Simulation summary

At the DFT (r2SCAN) level, Co4NiCu [P-6] shows a DOS near E<sub>F</sub> (about ±0.2 eV) of 0.733 states/eV per atom, a spin polarization near the Fermi level of -62.42 %, a G<sub>Hill</sub> of 71.58 GPa, a VRH Young's modulus of 192.9 GPa, an elastic constant C<sub>11</sub> of 303.9 GPa and an elastic constant C<sub>12</sub> of 213.3 GPa. At the vdW-DF3-opt1 level, TaNiGa [P-62m] shows a DOS near E<sub>F</sub> (about ±0.2 eV) of 0.479 states/eV per atom and a ΔE relative to F-43m of 21.81 meV/atom. According to hybrid DFT (HSE06), Cu<sub>7</sub>In [Fm-3m] has a DOS near E<sub>F</sub> (about ±0.2 eV) of 0.172 states/eV per atom. According to DFT (LDA), SrP [C2/m] has a DOS near E<sub>F</sub> (about ±0.2 eV) of 0.544 states/eV per atom. According to DFT (PBEsol), Sr<sub>2</sub>MgNbO<sub>6</sub> [C2/m] has a DOS near E<sub>F</sub> (about ±0.2 eV) of 0.767 states/eV per atom. According to DFT (r2SCAN), AgSnGe<sub>2</sub>Te<sub>4</sub> [P2/m] (-0.75% uniaxial strain along [010]) has a DOS near E<sub>F</sub> (about ±0.2 eV) of 0.415 states/eV per atom. According to AM05, MgTaRh2 [Fm-3m] has a DOS near E<sub>F</sub> (about ±0.2 eV) of 0.749 states/eV per atom and a Fermi velocity averaged over the Fermi surface of 3.116 10⁵ m/s. According to DFT (PBEsol), FeNiGa<sub>2</sub> [P4/mmm] has a DOS near E<sub>F</sub> (about ±0.2 eV) of 0.518 states/eV per atom and a Fermi velocity averaged over the Fermi surface of 3.334 10⁵ m/s. At the HSEsol level, Pd<sub>5</sub>Cu<sub>3</sub> [P4/mmm] (on the lattice of Au5Cu3) shows a DOS near E<sub>F</sub> (about ±0.2 eV) of 0.426 states/eV per atom. At the hybrid DFT (HSE06) level, YPd<sub>4</sub>Cu<sub>2</sub>Si [R-3m] (+1.5% biaxial strain in the (0001) plane) shows a DOS near E<sub>F</sub> (about ±0.2 eV) of 0.375 states/eV per atom, an energy relative to the unstrained structure of 4.566 meV/atom and a mean in-plane stress (negative in compression) of 3.164 GPa. According to AM05, Zr<sub>6</sub>SiAs<sub>2</sub> [P-62m] (on the lattice of Zr6SiSb2) has a DOS near E<sub>F</sub> (about ±0.2 eV) of 0.447 states/eV per atom. At the rSCAN level, TaW<sub>5</sub>Mo<sub>4</sub> [P4/mmm] (+1.5% biaxial strain in the (001) plane) (remark: doubtful) shows a DOS near E<sub>F</sub> (about ±0.2 eV) of 0.527 states/eV per atom. At the PBEsol+SOC level, LaCrC2 [Amm2] (at 2 GPa) (remark: doubtful: the average over energy may be far from the value at the Fermi level itself, and can even change the other way) shows a DOS near E<sub>F</sub> (about ±0.2 eV) of 0.386 states/eV per atom. According to hybrid DFT (HSE06), B2 iron monosilicide (+1.5% biaxial strain in the (111) plane, other dimensions held) (remark: doubtful: the k-mesh, or the interpolation on it, may be too coarse) has a DOS near E<sub>F</sub> (about ±0.2 eV) of 0.049 states/eV per atom. According to WC, HfPd<sub>4</sub>Al<sub>3</sub> [R-3m] (-3% biaxial strain in the (0001) plane) has a DOS near E<sub>F</sub> (about ±0.2 eV) of 0.534 states/eV per atom. At the DFT (r2SCAN) level, Ru3Ga [Pm-3m] shows a DOS near E<sub>F</sub> (about ±0.2 eV) of 1.411 states/eV per atom, a Fermi velocity averaged over the Fermi surface of 2.871 10⁵ m/s, a G<sub>Hill</sub> of 50.18 GPa, a VRH Young's modulus of 141.5 GPa, an elastic constant C<sub>11</sub> of 298.3 GPa and an elastic constant C<sub>12</sub> of 243.7 GPa. According to DFT (PBEsol), Ti<sub>6</sub>CoPt [I4/mmm] (-1% biaxial strain in the (001) plane) (remark: doubtful: the average over energy may be far from the value at the Fermi level itself, and can even change the other way) has a DOS near E<sub>F</sub> (about ±0.2 eV) of 1.177 states/eV per atom. According to TM, BeCu4S5 [R3m] has a DOS near E<sub>F</sub> (about ±0.2 eV) of 0.655 states/eV per atom. At the r²SCAN+D3(BJ) level, VPtSe3Te [Cm] (biaxially strained by +3% in the (100) plane) (remark: doubtful: the average over energy may be far from the value at the Fermi level itself, and can even change the other way) shows a DOS near E<sub>F</sub> (about ±0.2 eV) of 0.371 states/eV per atom and a spin polarization near the Fermi level of 56.65 %. According to hybrid DFT (HSE06), WRh<sub>2</sub>Al [P4/mmm] (-2% biaxial strain in the (100) plane) has a DOS near E<sub>F</sub> (about ±0.2 eV) of 0.198 states/eV per atom, a Fermi velocity averaged over the Fermi surface of 8.952 10⁵ m/s, an energy relative to the unstrained structure of 21.73 meV/atom and a mean in-plane stress (negative in compression) of -12.94 GPa. At the DFT (PBEsol) level, Ir2Te [P63/mmc] shows a DOS near E<sub>F</sub> (about ±0.2 eV) of 0.979 states/eV per atom, a G<sub>Hill</sub> of 61.71 GPa, a VRH Young's modulus of 168.4 GPa, an elastic constant C<sub>11</sub> of 283.1 GPa, an elastic constant C<sub>12</sub> of 179.8 GPa and an elastic constant C<sub>13</sub> of 165.4 GPa. According to OFR2, CoPtNi<sub>2</sub>Si<sub>4</sub> [Pmm2] (remark: doubtful: the average over energy may be far from the value at the Fermi level itself, and can even change the other way) has a DOS near E<sub>F</sub> (about ±0.2 eV) of 0.214 states/eV per atom. According to DFT (r2SCAN), Sc<sub>2</sub>AgLi [Cmcm] has a DOS near E<sub>F</sub> (about ±0.2 eV) of 0.955 states/eV per atom. According to rVV10, VReSe4 [Cm] (at 4 GPa) has a DOS near E<sub>F</sub> (about ±0.2 eV) of 0.394 states/eV per atom.